monoclinic ordered MgSi0.5Ge0.5O3 (space group C2/m) by DFT (LDA) -> calculated smallest direct gap 3.731 eV
orthorhombic Cs2KNaOI2 (space group Immm) by N12 -> ⟨ε∞⟩ 3.104, zero-frequency electronic refractive index (directional average) 1.762
hexagonal RuGe2Al6 (space group P-62m) by PBEsol+DMFT -> largest long-lived d-shell local moment in the paramagnetic state 0.053 μB, instantaneous d-shell moment (maximum over sites) 1.341 μB, QP mass enhancement 1.018
orthorhombic BeCd4Se3Te2 (space group Imm2) by MACE-MPA-0 (machine-learned potential) -> modulus of rigidity (Hill average) 15.61 GPa, Hill-averaged Young's modulus 41.79 GPa, νH 0.339, longitudinal sound speed in the polycrystalline material 3.471 km/s, S-wave velocity of the polycrystalline material 1.713 km/s, θD from elastic constants 184.9 K
SnGeSi2O8 (space group Cmm2) by DFT-PBEsol -> calculated VBM–CBM gap 2.42 eV
NaZnAsO4 (space group I-4) by DFT-PBEsol -> formation enthalpy -1.51 eV atom⁻¹
CsRbGeBr4 (space group I4mm), -1% biaxial strain in the (110) plane by evGW0@r²SCAN -> calculated VBM–CBM gap 2.38 eV
trigonal BaMoPO6 (space group P312) by PBEsol+U (remark: not the ground state) -> largest single-site spin moment (m_max) 0.955 μB
tetragonal AlB4P4Sb (space group I-4) by DFT-PBEsol -> C13 82.56 GPa, C33 242.8 GPa, C44 124.5 GPa, νH 0.192, HV (empirical estimate) 15.60 GPa, longitudinal sound speed in the polycrystalline material 8.570 km/s
rhombohedral ordered HgS0.4Se0.4Te0.2 (space group R3m) by PET-OMat-S+D3(BJ) (machine-learned potential) -> min. optical phonon freq. at Γ (imag. as negative) 12.94 cm⁻¹
orthorhombic TaPd5 intermetallic (space group Cmmm) by DFT-HSE06 -> DOS within ~0.2 eV of EF 0.356 states/eV per atom
rhombohedral ordered Ga0.75Al0.25As0.75Sb0.25 (space group R3m) by HISS -> calculated VBM–CBM gap 1.07 eV
tetragonal silver cobalt palladium arsenide AgCoPd2As2 (space group P-4m2), fixed RhCoPd2As2 cell by PBEsol+DMFT -> largest long-lived d-shell local moment in the paramagnetic state 0.413 μB, instantaneous d-shell moment (maximum over sites) 1.468 μB, QP mass enhancement 1.376
monoclinic AgSeO3 (space group P2_1/m), biaxially strained by +1.5% in the (001) plane by DFT-r2SCAN -> calculated VBM–CBM gap 1.03 eV
cubic iron tantalum fluoride FeTaF6 (space group Fm-3m), -2% strain applied along the [001] axis by PBEsol+SOC -> DOS within ~0.2 eV of EF 0.582 states/eV per atom, largest single-site spin moment (m_max) 3.423 μB, largest orbital moment magnitude on any atom 0.159 μB
tetragonal Mg2ScSn intermetallic (space group P4/mmm) by DFT-r2SCAN -> ab-plane electron-phonon resistivity at 300 K 9.524 micro-ohm cm, phonon resistivity ρph parallel to c at T = 300 K 11.51 micro-ohm cm, dimensionless electron–phonon coupling λel-ph 0.167, mean free path of electrons at 300 K 17.65 nm